Simulation summary

## amorphous InGaZnO_x (In/Ga/Zn molar ratio 1/4/1), In atom (bonded to 6 O; 2.52 Å from the defect) at an O vacancy (charge +2; the missing O was bonded to 1 In and 3 Ga; nearest metals Ga at 2.1 Å, Ga at 2.2 Å, Ga at 2.3 Å, In at 2.5 Å and Ga at 3.1 Å)
DFT (r2SCAN) results
remark: not checked against measurements; a learned potential made the glass; includes a lasting rearrangement of the glass; without the cell's charged background, about 0.2 eV higher per unit of positive charge; with the core hole its sign may differ
initial-state chemical shift of the In 1s binding energy from its mean in the defect-free film: 0.07 eV
initial-state In 1s core-level binding energy shift relative to the same atom in the defect-free structure: -0.07 eV

## amorphous InGaZnO_x (In/Ga/Zn molar ratio 3/1/1), In atom (bonded to 6 O; to 5 O without the defect; 3.12 Å from the defect) at an O vacancy holding two H (charge +2; as one H on metal and a hydroxyl; the missing O was bonded to 4 In; nearest metals In at 2.1 Å, In at 2.5 Å, In at 2.6 Å, In at 3.1 Å and In at 3.7 Å)
DFT (r2SCAN) results
remark: not checked against measurements; a learned potential made the glass; without the cell's charged background, about 0.2 eV higher per unit of positive charge; with the core hole its sign may differ
initial-state chemical shift of the In 1s binding energy from its mean in the defect-free film: 0.36 eV
initial-state In 1s core-level binding energy shift relative to the same atom in the defect-free structure: -0.09 eV

## amorphous InGaZnO4 cooled from the melt at 3 K/ps, In atom (bonded to 6 O; 2.13 Å from the defect) at an O vacancy (charge +2; the missing O was bonded to 1 In, 1 Ga and 1 Zn; nearest metals In at 2.1 Å, Ga at 2.4 Å, Zn at 2.7 Å, Ga at 3.6 Å and Ga at 3.7 Å)
DFT (r2SCAN) results
remark: not checked against measurements; a learned potential made the glass; includes a lasting rearrangement of the glass; without the cell's charged background, about 0.2 eV higher per unit of positive charge; with the core hole its sign may differ
initial-state chemical shift of the In 1s binding energy from its mean in the defect-free film: 0.76 eV
initial-state In 1s core-level binding energy shift relative to the same atom in the defect-free structure: 0.64 eV

## indium zinc oxide (amorphous, 5 In per 1 Zn), In atom (bonded to 6 O; 2.88 Å from the defect) at an O vacancy (charge +2; the missing O was bonded to 4 In; nearest metals In at 2.0 Å, In at 2.5 Å, In at 2.9 Å, In at 3.0 Å and Zn at 3.2 Å)
DFT (r2SCAN) results
remark: not checked against measurements; a learned potential made the glass; includes a lasting rearrangement of the glass; without the cell's charged background, about 0.2 eV higher per unit of positive charge; with the core hole its sign may differ
initial-state chemical shift of the In 1s binding energy from its mean in the defect-free film: -0.27 eV
initial-state In 1s core-level binding energy shift relative to the same atom in the defect-free structure: -0.37 eV

## amorphous InGaZnO_x (In/Ga/Zn molar ratio 4/1/1), In atom (bonded to 6 O; to 5 O without the defect; 2.67 Å from the defect) at interstitial H (charge +1; as a hydroxyl; nearest metals Ga at 2.7 Å, In at 2.7 Å, In at 2.8 Å, In at 2.9 Å and In at 3.0 Å)
DFT (r2SCAN) results
remark: not checked against measurements; a learned potential made the glass; includes a lasting rearrangement of the glass; without the cell's charged background, about 0.2 eV higher per unit of positive charge; with the core hole its sign may differ
initial-state chemical shift of the In 1s binding energy from its mean in the defect-free film: 0.40 eV
initial-state In 1s core-level binding energy shift relative to the same atom in the defect-free structure: -0.05 eV

## In2O3 in the amorphous phase, In atom (with a share of the trapped electrons; neighbours O at 2.15, 2.20, 2.22, 2.32 and 2.48 Å; nearest metal In at 2.82 Å; 3.98 Å from the defect) at interstitial H (charge -1; as a hydroxyl; nearest metals In at 2.5 Å, In at 2.6 Å, In at 2.7 Å, In at 2.8 Å and In at 2.9 Å)
DFT (r2SCAN) results
remark: not checked against measurements; a learned potential made the glass; it may ionize in a larger cell; metals trap two of the electrons, and in HSE06 such forms are almost never as stable as charge +1; includes a lasting rearrangement of the glass; without the cell's charged background, about 0.2 eV higher per unit of positive charge; with the core hole its sign may differ
initial-state chemical shift of the In 1s binding energy from its mean in the defect-free film: 0.51 eV
initial-state In 1s core-level binding energy shift relative to the same atom in the defect-free structure: 0.37 eV

## indium gallium oxide (amorphous, 1 In per 2 Ga), In atom (bonded to 5 O; 3.93 Å from the defect) at interstitial H (charge -1; as H on metal; nearest metals Ga at 1.6 Å, In at 1.9 Å, Ga at 2.9 Å, Ga at 3.3 Å and In at 3.6 Å)
DFT (r2SCAN) results
remark: not checked against measurements; a learned potential made the glass; usually not the lowest form at this charge; without the cell's charged background, about 0.2 eV higher per unit of positive charge; with the core hole its sign may differ
initial-state chemical shift of the In 1s binding energy from its mean in the defect-free film: -0.02 eV
initial-state In 1s core-level binding energy shift relative to the same atom in the defect-free structure: -0.07 eV

## amorphous InGaZnO_x (In/Ga/Zn molar ratio 2/3/1), In atom (with a share of the trapped electrons; neighbours O at 2.09, 2.16, 2.31 and 2.54 Å; nearest metal In at 2.83 Å; 4.63 Å from the defect) at interstitial H (charge -1; as a hydroxyl; nearest metals In at 2.6 Å, Ga at 2.6 Å, In at 2.7 Å, Ga at 2.8 Å and In at 2.8 Å)
DFT (r2SCAN) results
remark: not checked against measurements; a learned potential made the glass; metals trap two of the electrons, and in HSE06 such forms are almost never as stable as charge +1; includes a lasting rearrangement of the glass; without the cell's charged background, about 0.2 eV higher per unit of positive charge; with the core hole its sign may differ
initial-state chemical shift of the In 1s binding energy from its mean in the defect-free film: 0.39 eV
initial-state In 1s core-level binding energy shift relative to the same atom in the defect-free structure: 0.11 eV

## amorphous In-Ga oxide (In:Ga = 2:1), In atom (bonded to 6 O; 3.32 Å from the defect) at interstitial H (charge -1; as a hydroxyl; nearest metals In at 2.5 Å, Ga at 2.6 Å, In at 2.6 Å, In at 2.7 Å and In at 3.3 Å)
DFT (r2SCAN) results
remark: not checked against measurements; a learned potential made the glass; metals trap two of the electrons, and in HSE06 such forms are almost never as stable as charge +1; without the cell's charged background, about 0.2 eV higher per unit of positive charge; with the core hole its sign may differ
initial-state chemical shift of the In 1s binding energy from its mean in the defect-free film: -0.02 eV
initial-state In 1s core-level binding energy shift relative to the same atom in the defect-free structure: -0.03 eV

## amorphous In-Zn oxide (In:Zn = 2:1), In atom (bonded to 5 O; to 6 O without the defect; 3.23 Å from the defect) at interstitial H (charge -1; as H on metal; nearest metals In at 1.8 Å, In at 1.9 Å, Zn at 2.9 Å, In at 3.0 Å and In at 3.2 Å)
DFT (r2SCAN) results
remark: not checked against measurements; a learned potential made the glass; usually not the lowest form at this charge; without the cell's charged background, about 0.2 eV higher per unit of positive charge; with the core hole its sign may differ
initial-state chemical shift of the In 1s binding energy from its mean in the defect-free film: 0.13 eV
initial-state In 1s core-level binding energy shift relative to the same atom in the defect-free structure: 0.23 eV

## amorphous In-Ga-Zn oxide (In:Ga:Zn = 2:1:2), In atom (bonded to 6 O; 3.76 Å from the defect) at an O vacancy (charge 0; the missing O was bonded to 1 Ga and 3 Zn; nearest metals Zn at 1.2 Å, Ga at 1.9 Å, Zn at 2.3 Å, Zn at 2.6 Å and Zn at 3.6 Å)
DFT (r2SCAN) results
remark: not checked against measurements; a learned potential made the glass; with the core hole its sign may differ
initial-state chemical shift of the In 1s binding energy from its mean in the defect-free film: -0.36 eV
initial-state In 1s core-level binding energy shift relative to the same atom in the defect-free structure: 0.02 eV

## indium gallium oxide (amorphous, 3 In per 1 Ga), In atom (bonded to 6 O; 3.87 Å from the defect) at an O vacancy holding two H (charge 0; as two H on metals; the missing O was bonded to 3 In and 1 Ga; nearest metals Ga at 2.1 Å, In at 2.2 Å, In at 2.2 Å, In at 2.3 Å and In at 3.6 Å)
DFT (r2SCAN) results
remark: not checked against measurements; a learned potential made the glass; with the core hole its sign may differ
initial-state chemical shift of the In 1s binding energy from its mean in the defect-free film: -0.49 eV
initial-state In 1s core-level binding energy shift relative to the same atom in the defect-free structure: -0.15 eV